Calculated properties

Task: estimate the r2SCAN result for CaMg2Cu [Cmcm, No. 63].
Answer: per-atom electron population of the occupied Cu(3d) states 9.9 and mean energy of the filled copper 3d states measured from the Fermi level -3.07 eV

Task: estimate the r2SCAN result for La3Zn3Al8 [Immm].
Answer: per-atom electron population of the occupied La(5d) states 2.6, mean energy of the filled lanthanum 5d states measured from the Fermi level -2.03 eV, per-atom electron population of the occupied La(4f) states 0.1, mean energy of the filled lanthanum 4f states measured from the Fermi level -1.72 eV, per-atom electron population of the occupied Zn(3d) states 9.9 and mean energy of the filled zinc 3d states measured from the Fermi level -7.55 eV

Q: What does r2SCAN+rVV10 give for Cs2MnU2Te6 [C2/m]?
A: The per-atom electron population of the occupied Cs(5p) states is 6.0, the mean energy of the filled cesium 5p states measured from the Fermi level is -9.30 eV, the per-atom electron population of the occupied Mn(3d) states is 5.4, the mean energy of the filled manganese 3d states measured from the Fermi level is -3.56 eV, the per-atom electron population of the occupied U(6d) states is 2.4 and the per-atom electron population of the occupied U(5f) states is 2.9.

Task: estimate the r2SCAN+U result for ordered Ba0.5Sr0.5NpO3 [Cmmm, No. 65].
Answer: per-atom electron population of the occupied Ba(5p) states 5.9, occupied Ba 5p band center relative to the valence band maximum -12.52 eV, per-atom electron population of the occupied Np(6d) states 1.5, occupied Np 6d band center relative to the valence band maximum -4.03 eV, per-atom electron population of the occupied Np(5f) states 3.8 and occupied Np 5f band center relative to the valence band maximum -0.90 eV

Task: estimate the r2SCAN result for KNbWO6 [Ima2, No. 46].
Answer: per-atom electron population of the occupied K(3p) states 6.0, occupied K 3p band center relative to the valence band maximum -11.54 eV, per-atom electron population of the occupied Nb(4d) states 2.5, occupied Nb 4d band center relative to the valence band maximum -3.27 eV, per-atom electron population of the occupied W(5d) states 3.0 and occupied W 5d band center relative to the valence band maximum -3.97 eV

Task: estimate the r2SCAN result for ScAuGa2 [Cmcm].
Answer: per-atom electron population of the occupied Sc(3d) states 1.9, mean energy of the filled scandium 3d states measured from the Fermi level -2.26 eV, per-atom electron population of the occupied Au(5d) states 9.5, mean energy of the filled gold 5d states measured from the Fermi level -5.92 eV, per-atom electron population of the occupied Ga(4s) states 1.1 and mean energy of the filled gallium 4s states measured from the Fermi level -7.39 eV

Q: What does r2SCAN give for HfZr2Ni4Bi2Sb2 [I-42m, No. 121]?
A: The per-atom electron population of the occupied Bi(6s) states is 1.6, the occupied Bi 6s band center relative to the valence band maximum is -11.39 eV, the per-atom electron population of the occupied Bi(6p) states is 3.6, the occupied Bi 6p band center relative to the valence band maximum is -3.15 eV, the per-atom electron population of the occupied Sb(5s) states is 1.6 and the occupied Sb 5s band center relative to the valence band maximum is -9.66 eV.

Q: What does r2SCAN+rVV10 give for hexagonal sodium bismuthide [P6_3/mmc, No. 194]?
A: The per-atom electron population of the occupied Bi(6s) states is 1.8, the occupied Bi 6s band center relative to the valence band maximum is -9.61 eV, the per-atom electron population of the occupied Bi(6p) states is 4.7 and the occupied Bi 6p band center relative to the valence band maximum is -0.98 eV.

Q: What does r2SCAN give for Ag2BiAlS4 [Pmn2_1, No. 31]?
A: The per-atom electron population of the occupied Ag(4d) states is 9.8, the occupied Ag 4d band center relative to the valence band maximum is -2.87 eV, the per-atom electron population of the occupied Bi(6s) states is 1.9, the occupied Bi 6s band center relative to the valence band maximum is -10.50 eV, the per-atom electron population of the occupied Bi(6p) states is 2.2 and the per-atom electron population of the occupied Al(3p) states is 1.6.

Q: What does r2SCAN give for BaRhIrZn [R3m, No. 160]?
A: The per-atom electron population of the occupied Zn(3d) states is 10 and the mean energy of the filled zinc 3d states measured from the Fermi level is -7.44 eV.

Q: What does r2SCAN give for Ba2NpN3 [Cmme, No. 67]?
A: The per-atom electron population of the occupied N(2p) states is 4.0 and the occupied N 2p band center relative to the valence band maximum is -2.32 eV.

Q: What does r2SCAN give for Sc2MgAg [P4/mmm]?
A: The per-atom electron population of the occupied Sc(3d) states is 2.0, the mean energy of the filled scandium 3d states measured from the Fermi level is -1.28 eV, the per-atom electron population of the occupied Ag(4d) states is 9.7 and the mean energy of the filled silver 4d states measured from the Fermi level is -5.34 eV.

Task: estimate the r2SCAN result for YPd2Au [P4/mmm, No. 123].
Answer: per-atom electron population of the occupied Y(4d) states 2.0, mean energy of the filled yttrium 4d states measured from the Fermi level -3.89 eV, per-atom electron population of the occupied Pd(4d) states 9.3, mean energy of the filled palladium 4d states measured from the Fermi level -3.57 eV, per-atom electron population of the occupied Au(5d) states 9.6 and mean energy of the filled gold 5d states measured from the Fermi level -5.49 eV

Q: What does r2SCAN give for TaNiAs2 [P-3m1, No. 164]?
A: The per-atom electron population of the occupied As(4p) states is 3.6 and the mean energy of the filled arsenic 4p states measured from the Fermi level is -4.32 eV.

Task: estimate the r2SCAN+rVV10 result for Nb2NiSe4S2 [C2/m, No. 12].
Answer: per-atom electron population of the occupied Ni(3d) states 8.7, mean energy of the filled nickel 3d states measured from the Fermi level -1.95 eV, per-atom electron population of the occupied Nb(4d) states 3.9, per-atom electron population of the occupied Se(4p) states 4.3, mean energy of the filled selenium 4p states measured from the Fermi level -3.32 eV and per-atom electron population of the occupied S(3p) states 4.4

Q: What does r2SCAN+rVV10 give for CsLiBeCl4 [P2_1/m, No. 11]?
A: The per-atom electron population of the occupied Cs(5p) states is 6.0, the occupied Cs 5p band center relative to the valence band maximum is -6.32 eV, the per-atom electron population of the occupied Cl(3p) states is 5.5 and the occupied Cl 3p band center relative to the valence band maximum is -1.76 eV.

Q: What does r2SCAN give for Zr2SiP3 [P-4m2, No. 115]?
A: The per-atom electron population of the occupied Zr(4d) states is 3.1, the mean energy of the filled zirconium 4d states measured from the Fermi level is -2.95 eV, the per-atom electron population of the occupied Si(3p) states is 2.7, the per-atom electron population of the occupied P(3p) states is 3.6 and the mean energy of the filled phosphorus 3p states measured from the Fermi level is -3.22 eV.

Q: What does r2SCAN+U give for Mn5SnO8 [C2, No. 5]?
A: The per-atom electron population of the occupied Mn(3d) states is 5.1, the occupied Mn 3d band center relative to the valence band maximum is -3.40 eV, the per-atom electron population of the occupied Sn(5s) states is 0.7, the occupied Sn 5s band center relative to the valence band maximum is -8.24 eV, the per-atom electron population of the occupied Sn(5p) states is 1.0 and the occupied Sn 5p band center relative to the valence band maximum is -5.85 eV.

Q: What does r2SCAN give for Ca3PtAu2 [Cmmm, No. 65]?
A: The per-atom electron population of the occupied Pt(5d) states is 9.5, the mean energy of the filled platinum 5d states measured from the Fermi level is -2.85 eV, the per-atom electron population of the occupied Au(5d) states is 9.9 and the mean energy of the filled gold 5d states measured from the Fermi level is -4.82 eV.

Q: What does r2SCAN give for rubidium silicide [I4_1/acd, No. 142]?
A: The per-atom electron population of the occupied Rb(4p) states is 6.0, the occupied Rb 4p band center relative to the valence band maximum is -12.19 eV, the per-atom electron population of the occupied Si(3p) states is 3.1 and the occupied Si 3p band center relative to the valence band maximum is -1.60 eV.

Task: estimate the r2SCAN result for Zr8C3N4 [C2/m].
Answer: per-atom electron population of the occupied Zr(4d) states 2.6, mean energy of the filled zirconium 4d states measured from the Fermi level -3.57 eV, per-atom electron population of the occupied C(2p) states 3.3, mean energy of the filled carbon 2p states measured from the Fermi level -3.40 eV, per-atom electron population of the occupied N(2p) states 4.1 and mean energy of the filled nitrogen 2p states measured from the Fermi level -5.01 eV

Task: estimate the r2SCAN+rVV10 result for TlI2Br6 [C2/c, No. 15].
Answer: per-atom electron population of the occupied Tl(6s) states 1.2, mean energy of the filled thallium 6s states measured from the Fermi level -6.23 eV, per-atom electron population of the occupied Tl(6p) states 1.4, per-atom electron population of the occupied I(5p) states 4.6, mean energy of the filled iodine 5p states measured from the Fermi level -2.31 eV and per-atom electron population of the occupied Br(4p) states 5.2

Task: estimate the r2SCAN+rVV10 result for C8H16N2O4 [P21].
Answer: per-atom electron population of the occupied C(2p) states 2.7, occupied C 2p band center relative to the valence band maximum -4.65 eV, per-atom electron population of the occupied H(1s) states 0.6, occupied H 1s band center relative to the valence band maximum -5.30 eV, per-atom electron population of the occupied O(2p) states 4.7 and occupied O 2p band center relative to the valence band maximum -2.84 eV

Q: What does r2SCAN+rVV10 give for Al2Te5 [I4/m]?
A: The per-atom electron population of the occupied Al(3p) states is 1.8, the per-atom electron population of the occupied Te(5s) states is 1.8, the occupied Te 5s band center relative to the valence band maximum is -10.60 eV, the per-atom electron population of the occupied Te(5p) states is 4.2 and the occupied Te 5p band center relative to the valence band maximum is -2.25 eV.